bare non-crystalline InGaZnO4, surface Ga atom (bonded to 4 O, and to O of the adsorbate; 2.2 Å below the adsorbate-free surface's top heavy atom) beside intact adsorbed RuO4, adsorbed at a surface density of 0.86 × 10¹⁴ per cm²; r2SCAN ΔSCF on r2SCAN+rVV10 geometries (remark: its lab check passed, but had no case like this; one small patch, and a learned potential made the glass); Ga 2p3/2 BE shift from the substrate signal 0.57 eV; Ga 2p3/2 BE shift from the substrate line (initial-state part only) 0.37 eV; Ga 2p3/2 XPS shift due to final-state effects, measured from the substrate's own peak 0.20 eV
amorphous indium gallium oxide with an atomic In:Ga ratio of 1:2, O atom (bonded to 1 In and 2 Ga; 3.08 Å from the defect) at an O vacancy (charge 0; the missing O was bonded to 1 In and 3 Ga; nearest metals In at 1.8 Å, Ga at 1.9 Å, Ga at 2.3 Å, Ga at 2.3 Å and Ga at 3.2 Å); LAK on r2SCAN geometries (remark: such values missed their lab check; a learned potential made the glass); ¹⁷O NMR quadrupolar coupling parameter C_Q 5.22 MHz
Ta at the symmetric Σ11 (113)[1-10] tilt GB in face-centered cubic Ir, substitutional (Ir replaced), solute loading 8.16 atoms per nm²; LAK + Landauer transport (remark: the same calculation in r2SCAN missed its lab check on pure metals' clean boundaries; may not be converged); solute contribution to the specific grain boundary resistance 0.725 fΩ m²; ASR (area-specific resistance) 1.02 fΩ m²; mean electron reflection probability 67.2 %; area-normalized Landauer conductance 0.6570 ×10¹⁵ S/m²
clean W(110), ordered monolayer of the amine C10H6F17N (R-NH2 → RNH2*, R = 1H,1H,2H,2H-perfluorodecyl), 2.36 molecules per square nanometre, with 1 in the computational cell; rev-vdW-DF2 (remark: this kind of calculation missed its lab check; such tilts were far too large); chain tilt angle from the surface normal 56 °
gaseous WOCl4 in the saturated vapor over solid WOCl4, chain structure, space group I4, 1 formula unit per primitive cell; r2SCAN+rVV10//rev-vdW-DF2 (remark: the same calculation in rev-vdW-DF2 missed its lab check on differences between like compounds; melting and decomposition are ignored); mole fraction at T(P_vap = 1 Torr) 1
second transition state in the aqueous cleavage of the Ge-O bond of GeCl(OH)2-OGeH3 (a cluster model of GeO2) by H2O2 (keeping its O-O bond), 3 further explicit waters, etchant at 1 mol/L, associative path; at this point: H transfer; ωB97M-V/SMD//B3LYP-D4; Ge-O WBO (bond to leaving group) 0.51; IAO-derived charge of the germanium center 1.59 e; IAO charge on the leaving O -0.82 e
SiO2 (amorphous, F coverage 4.1 nm⁻²), etch step (*O)2SiF2 + CHF3(g) → (*O)SiF3 + *OCHF2 (CHF3 breaking the Si-O back bond), fourfold-coordinated Si, initially 1.56/1.58 Å from its F neighbors and 1.60/1.61 Å from its O neighbors, 1.61 Å bond dissociates, 1.45 nm² simulation cell; transition-state theory on RPBE//r2SCAN+rVV10 (remark: r2SCAN+rVV10 missed its lab check on barriers; one patch of a glass that a learned potential made; one site of one small amorphous model; the surface is metastable, as it has a lower form); log10 of the reaction rate per free site in s⁻¹ from the gas phase at 1 Torr and 25 °C -48.3; log10 of the reaction rate per free site in s⁻¹ from the gas phase at 1 Torr and 250 °C -26.9; log10 of the reaction rate per free site in s⁻¹ from the gas phase at 1 Torr and 600 °C -15.3
Mo(110), with half a layer of O in threefold hollows (2×1), O atom (bonded to C, and to 2 Mo of the surface; O-C 1.29 Å, O-surface Mo 2.20 to 2.21 Å) of intact adsorbed Mo(CO)6, coverage 0.89 per nm²; PBEsol ΔSCF on r2SCAN+rVV10 geometries (remark: its lab check passed, but had no case like this; at best metastable, as a reacted form is lower); O 1s core-level binding energy relative to E_F (calibrated against one experimental peak) 531.83 eV
Pd adatom on freestanding h-BN (monolayer) with a Stone-Wales bond-rotation defect, adsorbed state for incidence from below; r2SCAN+rVV10 (remark: this method missed its lab check; the atom heals the defect); out-of-plane position relative to the sheet center plane -2.19 angstrom
gas-phase dissociative ionization e⁻ + BMe2(NMe3) → BMe(NMe3)⁺ + CH3 + 2 e⁻; B2GP-PLYP-D3(BJ)//ωB97X-D3(BJ) (remark: not checked against measurements); minimum energy thermochemically required for the reaction at 0 K 8.76 eV
bare (100) face of TiN, MoO2Cl2 adsorbed on a full inhibitor layer of pyrrole (bound by pyrrole → C4H4N* + ½ H2; 3.9 per nm²), at a gas pressure of 10 Pa, in a 1.78 nm² simulation cell; transition-state theory on optB88-vdW//r2SCAN+rVV10 (remark: not checked against measurements; the inhibitors move aside, over an unknown barrier; with estimated vibrations); log10 of the equilibrium fractional coverage of the molecular (non-dissociated) precursor state at 400 °C, ignoring its reactions -0.8
Mo:ZrO2, tetragonal P42/nmc, 6.25% cation-site substitution with 3.12% cation-site vacancies as charge compensation, relaxed lattice parameters and positions (zero stress), one Zr29Mo2O64 SQS, no configurational averaging; HSE06 on r2SCAN+rVV10 geometries (remark: not checked against measurements); calculated energy band gap (counting any defect levels) 3.49 eV
initially clean Ru(0001) after adsorption of 5.3 H atoms per nm², surface area of 0.76 nm² per cell; r2SCAN+rVV10; initial mean Bader charge of surface Ru later bonded to 1 added H -0.06 e; average Bader charge on surface Ru atoms with 1 added H, after surface modification 0.04 e; initial mean bond distance to back-bonded Ru neighbors, intact bonds, for surface Ru that takes up 1 added H 2.656 angstrom; mean interatomic distance along intact Ru–Ru back bonds in the modified surface, for surface Ru binding 1 added H 2.660 angstrom
the gas-phase dissociative electron attachment e⁻ + NbO(NH2)2 → NbO(NH2)⁻ + NH2; ωB97M-V//ωB97X-D3(BJ) (remark: not checked against measurements; a ground state's spin is unsure); minimum energy thermochemically required for the reaction at 0 K 3.55 eV
OH-terminated a-Al2O3 with 5.4 HCl/nm² adsorbed (rearranged structure), surface area of 1.11 nm² per cell; r2SCAN+rVV10 (remark: a rebuilt layer, which a real surface needn't reach; from a provisional projection; one patch of a glass that a learned potential made); bond-averaged ICOHP before surface treatment for the retained back bonds to oxygen of a raised surface aluminum atom binding 3 added Cl -5.55 eV; post-modification average ICOHP of the intact back-bonds to O from a raised surface Al coordinated to 3 added Cl -5.33 eV
monoclinic HfO2 in P21/c, gold in an interstitial position, ground-state structure at each charge state q; HSE06 (remark: a doubtful state; not checked against measurements); relaxation volume of the defect with charge -1, electron chemical potential at the VBM 12.1 Å3; charge-state -1 relaxation volume, Fermi level pinned to the conduction band edge 12.1 Å3; gradient of formation energy against tensile biaxial strain, (001) plane, charge -1, p-type limit (E_F at VBM) -208 meV/%; rate of change of formation energy with axial tensile strain, stress applied along [100] only, charge -1, electron chemical potential at the valence band maximum -73 meV/%
amorphous In-Ga-Zn-O (In:Ga:Zn = 2:1:2), O atom (bonded to 3 In and 1 Zn; 3.06 Å from the defect) at an O vacancy holding two H (charge 0; as two H on metals; the missing O was bonded to 2 In and 2 Zn; nearest metals In at 2.2 Å, In at 2.2 Å, Zn at 2.6 Å, Zn at 3.1 Å and In at 3.7 Å); HSE06 on r2SCAN geometries (remark: such values missed their lab check; a learned potential made the glass); ¹⁷O NMR quadrupolar coupling parameter C_Q -1.87 MHz
gas-phase dissociation AlMe2Et → AlMe2 + C2H5; CCSD(T)//ωB97X-D3(BJ) (remark: not checked against measurements); bond dissociation energy at 0 K 3.30 eV
amorphous In2O3 (a-In2O3), In atom (bonded to 5 O; to 6 O without the defect; 2.71 Å from the defect) at interstitial H (charge -1; as a hydroxyl; nearest metals In at 2.6 Å, In at 2.7 Å, In at 2.8 Å, In at 2.8 Å and In at 3.1 Å); r2SCAN (remark: not checked against measurements; a learned potential made the glass; it may ionize in a larger cell; metals trap two of the electrons, and in HSE06 such forms are almost never as stable as charge +1; includes a lasting rearrangement of the glass; without the cell's charged background, about 0.2 eV higher per unit of positive charge; with the core hole its sign may differ); In 1s XPS binding energy shift (initial-state approximation) referenced to the mean of all In sites in the defect-free film 0.37 eV; change in the atom's initial-state In 1s binding energy on introducing the defect 0.36 eV
β-Si3N4, germanium dopant on a nitrogen site, charge state 0, total spin 1/2, N site with CN = 3 (avg. N–Si 1.73 Å), point group ≈ C3h; DD-PBE0 on HSE06 geometries (remark: this charge is never the stable one); total spin population on the Ge atoms 0.54 electrons; total spin population on the N atoms 0.34 electrons; total spin population on the Si atoms 0.12 electrons
Cl_O in amorphous In-Ga-Zn-O (In:Ga:Zn = 1:2:1), O site, original bond lengths 1.85 Å (Ga), 1.94 Å (Zn), 2.27 Å (In); HSE06 (relaxed in HSE06) (remark: a learned potential made the glass; not checked against measurements; one site in one model); (+/−) thermodynamic transition level below the conduction band edge -0.66 eV
gas-phase dissociative ionization e⁻ + TiCpF2 → TiCpF + F⁺ + 2 e⁻; ωB97M-V//ωB97X-D3(BJ) (remark: not checked against measurements); minimum energy thermochemically required for the reaction at 0 K 23.54 eV
Si0.5Ge0.5(100), with OH on each dimer's Si and H on its Ge, on alternate sides of the row, after replacing 1.6 OH per nm² by Cl, 1.23 nm² cell; r2SCAN+rVV10 (remark: one random arrangement of the alloy; this method missed its lab check on level shifts); surface-modification-induced change in vacuum level relative to the electrostatic potential at the slab center 0.41 eV
isolated system of one neutral silicon atom and one neutral palladium atom, spin-polarized (unrestricted), lowest state found; scalar-relativistic r2SCAN; excess of α over β electrons at an interatomic distance of 0.5 Å 2; excess of α over β electrons at an interatomic distance of 0.6 Å 0.00; excess of α over β electrons at an interatomic distance of 0.7 Å 2; excess of α over β electrons at an interatomic distance of 0.8 Å 2; excess of α over β electrons at an interatomic distance of 0.9 Å 2; excess of α over β electrons at an interatomic distance of 1 Å 2
cubic GaP, molybdenum in an interstitial position; HSE06 (remark: a lower state may be missing; this method missed its lab check on levels); PL FWHM (300 K, electron capture, initial charge +1) 0.23 eV
La-atom interstitial in amorphous SiCN:H film material with hydrogen concentration of 39 at.%, charge state q = +1, arithmetic mean over cells; r2SCAN (remark: not checked against measurements; the glass is a bond-switching model; a lower path may be missing); energy barrier to migrate 10 Å from the most stable site 4.14 eV
pseudomorphic Cu overlayer on Pt(111), film thickness of 3 monolayers; r2SCAN+rVV10 (remark: the slab's magnetism may be an artefact); electron work function 4.48 eV; nearest-neighbor distance from the first layer to substrate Pt 2.61 angstrom; Bader charge per atom in the first layer 0.19 e; magnitude of the Hirshfeld spin moment per top-layer atom 0.00 Bohr magnetons; d-band center of the top layer relative to the Fermi level -2.33 eV
nitrided SiO2/4H-SiC (polar faces), Si atom (bonded to 2 O at 1.65 to 1.67 Å, 1 N at 1.77 Å and 1 Si at 2.32 Å; 1.5 Å from the defect's centre; 2.4 Å into the amorphous SiO2 from the interface at the Si face (0001) of 4H-SiC) at an O vacancy (charge 0; 3.0 Å into the amorphous SiO2 from the interface at the Si face (0001) of 4H-SiC) in a stack; HSE06 ΔSCF (remark: atoms' shifts narrowly missed their lab check; one small model of the interface; the frozen core made Si's shifts 12% too large in test molecules; includes this model's interface dipole); ΔE_B(Si 2p) relative to the mean E_B inside the 4H-SiC without the defect 1.24 eV
H/Si(110) (H-capped everywhere but the reacting site), loss peak (mostly the Si-H stretch of SiH2 bonded to Cl and Ge) in the infrared difference spectrum (after less before, reacting groups only, field normal to the surface, 20 cm-1 line width) of the step SiH2Cl* → SiH* + HCl(g) (at two bonded surface atoms (Ge-SiH2Cl and Ge-H)), in-plane cell area of 1.3 nm²; r2SCAN+rVV10 (remark: not checked against measurements; this method's intensities are noisy on Si and Ge, and weak ones by twofold or more; the product may have lower forms); IR intensity loss per cell (equivalent single line of the same peak height) 4.3 km/mol
SiO2 on Si0.75Ge0.25(001) strained to Si, interstitial H (charge +1; 1.0 Å into the Si0.75Ge0.25 from the interface; nearest its centre are H at 0.0 Å, Si at 1.6 Å and Si at 1.6 Å) in a stack; PBEsol on HSE06 geometries (remark: atoms' shifts narrowly missed their lab check; one small model of the interface; the alloy is an ordered stand-in); initial-state Si 2p binding energy shift due to the defect, for a single atom 4.1 Å from the defect centre 0.37 eV
Pca2₁ ZrO2 with 6.25% Ti on the cation sites, (111)-oriented film, ε = +1% (biaxial), one Zr30Ti2O64 special quasirandom structure, monodomain, x1 along the long cell axis, x3 along P referenced to fluorite; r2SCAN (remark: not checked against measurements); d33,f along the film normal -2.14 pm/V
amorphous In-Ga-Zn-O (In:Ga:Zn = 5:1:6), O atom (bonded to 4 In; 3.18 Å from the defect) at an O vacancy (charge 0; the missing O was bonded to 2 In and 2 Zn; nearest metals In at 1.4 Å, Zn at 2.2 Å, Zn at 2.6 Å, Zn at 2.6 Å and In at 2.7 Å); r2SCAN (remark: not checked against measurements; a learned potential made the glass; with the core hole its sign may differ); O 1s XPS binding energy shift (initial-state approximation) referenced to the mean of all O sites in the defect-free film 0.04 eV; change in the atom's initial-state O 1s binding energy on introducing the defect 0.07 eV